Calculated properties

PtCu (P4/mmm)
functional: MEAM (force field)
remark: doubtful: the cell and its end members may not have kept one structure
ΔH_mix from the Fm-3m end members Pt and Cu: -173.0 meV/atom